Calculated properties

- Bi₃As₅Te₆ in Pm: r2SCAN meta-GGA shortest distance from Bi to its first shell of neighbours 2.786 Å, longest distance from Bi to its first shell of neighbours 3.226 Å